Computed values

r²SCAN+U predicts that orthorhombic Sr₂VMoO₆ [Fmm2, no. 42] has a magnetic moment of 0.00 μB per atom. r2SCAN predicts that orthorhombic Ir₂ZrIn [Pmmm, no. 47] has a quadrupole coupling size (In) of 102 MHz and a highest NQR line (In) of 15.5 MHz.